First-principles data

Task: estimate the HSE06-D3(BJ)//r²SCAN+rVV10 result for the reaction (O)2AlCl* + H2O → (O)2Al(OH)* + HCl (co-reactant's ligand exchange; following O-H* + AlCl3 → O-AlCl2* + HCl and then O-H* + O-AlCl2* → (O)2AlCl* + HCl; the grafted Al is bonded to two O and one OH of the surface) on amorphous SiO$_{2}$ surface with 4.1 OH groups per square nanometer (periodic cell with a 1.45 nm² cross section) (remark: r2SCAN+rVV10 missed its lab check on barriers; a lower path may exist; no saddle was found; one patch of a glass that a learned potential made).
Answer: barrier height ΔE‡ referenced to the adsorbed reactant state 1.86 eV and overall energy barrier including desorption (largest rise from any state to a subsequent one) 1.86 eV

Task: estimate the RPBE//r²SCAN+rVV10 result for the etch step (*C)2(*CH)CH + CF3(g) → (*C)2(*CH)C• + CHF3(g) (CF3• taking H) on diamond(100)(2×1) with a single H on every dimer atom (periodic slab with a lateral area of 1.01 nm²) (remark: r2SCAN+rVV10 missed its lab check on barriers; semilocal DFT tends to lower or remove radicals' barriers).
Answer: ΔE‡ relative to the adsorbed reactants 0.36 eV, energy of the transition state with respect to the infinitely separated reactants 0.45 eV, ΔE‡_rev (adsorbed products → TS) 0.53 eV and overall energy barrier (largest increase from any state to a subsequent one, including desorption) 0.45 eV

Q: What does r²SCAN+rVV10 give for the reaction C(CH3)3* → H* + CH2C(CH3)2(g) (β-hydride elimination; the group's β H atom goes to the Ga atom that bore the alkyl) at two bonded surface atoms (Ga-C(CH3)3 and bare As) on otherwise clean GaAs(110) (1.35 nm² cell) (remark: not checked against measurements; a higher saddle may lie on the way; a lower path may exist; the saddle covers only a later part of the step; the surface rearranged as it relaxed)?
A: The activation energy E$_{a}$ is 1.23 eV.

Q: What does r²SCAN+rVV10 give for the ligand transfer F* + BCl3 → Cl* + BFCl2, which hands Cl to the added Al atom (originally bonded to 5 F; already with 1 Cl in place of as many F) on α-AlF$_{3}$(01-12) carrying one AlF$_{3}$ adspecies (lateral cell area of 1.92 nm²) (remark: this method missed its lab check on barriers; a higher saddle may lie on the way; the barrier may be largely the molecule's release from another site; the saddle may be that of another motion)?
A: The intrinsic barrier from the adsorbed state is 1.38 eV, the E$_{TS}$ − E$_{separated}$ reactants is 0.28 eV, the barrier for the reverse step, starting from the adsorbed products is 1.00 eV and the overall barrier including desorption (largest rise from any state to a later one) is 1.38 eV.

Q: What does RPBE//r²SCAN+rVV10 give for the reaction H2O → OH* + H* (dissociative adsorption) on clean Ta(110) (1.23 nm² slab cell) (remark: r2SCAN+rVV10 missed its lab check on barriers)?
A: The forward reaction barrier from the adsorbed state is 0.21 eV, the E$_{TS}$ − E(separated reactants) is 0.01 eV and the reverse activation barrier E$_{a}$(rev) is 2.41 eV.

Task: estimate the ωB97M-V//r²SCAN+rVV10 result for the ligand transfer O* + COF2 → O-COF* + F*, which hands F to a top In atom (originally bonded to 5 O) on (111)-oriented bixbyite In$_{2}$O$_{3}$ with a clean surface (lateral cell area of 1.78 nm²) (remark: not checked against measurements; a barrierless path may exist; a higher saddle may lie on the way; the saddle covers only a later part of the step).
Answer: intrinsic barrier from the adsorbed state 0.10 eV and E$_{TS}$ − E$_{separated}$ reactants -1.40 eV

Task: estimate the rev-vdW-DF2//r²SCAN+rVV10 result for the reaction SiH3* + H* → SiH4(g) (recombinative desorption) at an adatom and the nearest rest atom (N-SiH3 and Al-H) on otherwise H-covered AlN(0001)-2×2 with N adatoms (1.00 nm² cell) (remark: r2SCAN+rVV10 missed its lab check on barriers).
Answer: activation energy E$_{a}$ 2.77 eV, ΔE‡_rev (adsorbed products) 0.05 eV and overall energy barrier including desorption (largest rise from any state to a later one) 3.25 eV

Q: What does r²SCAN+rVV10 give for the reaction GaMe3 → GaMe2* + Me* (dissociative adsorption) on clean Pt(111) (1.07 nm² slab cell) (remark: this method missed its lab check on barriers; no saddle was found)?
A: The E$_{a}$ (relative to the path's starting point) is 0.00 eV.

Q: What does r²SCAN+rVV10 give for the reaction O-H* + Ta(NMe2)5 → O-Ta(NMe2)4* + HNMe2 (first ligand exchange) on monoclinic ZrO$_{2}$(-111) hydroxylated to 4.5 bridging OH/nm² (periodic cell with a 1.33 nm² cross section) (remark: this method missed its lab check on barriers)?
A: The barrier height ΔE‡ referenced to the adsorbed reactant state is 0.19 eV, the barrier height measured from the separated reactants is -1.33 eV and the ΔE‡_rev (adsorbed products → TS) is 1.08 eV.

Task: estimate the rev-vdW-DF2//r²SCAN+rVV10 result for the ligand transfer O* + SO2Cl2 → O-SO2Cl* + Cl*, which hands Cl to a top Y atom (originally bonded to 5 O) on (111)-oriented bixbyite Y$_{2}$O$_{3}$ with a clean surface (lateral cell area of 1.94 nm²) (remark: not checked against measurements; a barrierless path may exist; a higher saddle may lie on the way; the saddle covers only a later part of the step).
Answer: intrinsic barrier from the adsorbed state 0.29 eV, E$_{TS}$ − E$_{separated}$ reactants -0.59 eV and highest overall barrier between any state and a later state on the energy profile 0.29 eV

Q: What does ωB97M-V//r²SCAN+rVV10 with a CCSD(T) cluster correction give for the ligand transfer F* + GeCl4 → Cl* + GeFCl3, which hands Cl to a top Si atom (originally bonded to 3 N and 1 F) on Si$_{3}$N$_{4}$(0001) (beta phase) with surface concentrations of 6.0 × 10¹⁴ F/cm² and 6.0 × 10¹⁴ NH/cm² (lateral cell area of 1.50 nm²) (remark: r2SCAN+rVV10 missed its lab check on barriers)?
A: The intrinsic barrier from the adsorbed state is 2.79 eV, the E$_{TS}$ − E$_{separated}$ reactants is 2.37 eV, the barrier for the reverse step, starting from the adsorbed products is 2.14 eV and the overall barrier including desorption (largest rise from any state to a later one) is 2.79 eV.

Q: What does RPBE//r²SCAN+rVV10 give for the reaction AlMe3 → AlMe2* + Me* (dissociative adsorption) on bare anatase TiO$_{2}$(101) (periodic cell with a 1.16 nm² cross section) (remark: r2SCAN+rVV10 missed its lab check on barriers)?
A: The barrier height ΔE‡ referenced to the adsorbed reactant state is 0.41 eV, the barrier height measured from the separated reactants is 0.02 eV and the reverse activation barrier E$_{a}$,r is 0.40 eV.